First-principles data

crystal & theory & remark & thermochemical onset at 0 K [eV] \\
\hline
gas-phase ion-pair formation e⁻ + ZnH(OMe) → ZnH⁻ + OCH3⁺ (rearranged) + e⁻ & CCSD(T)//ωB97X-D3(BJ) & not checked against measurements & 10.17 \\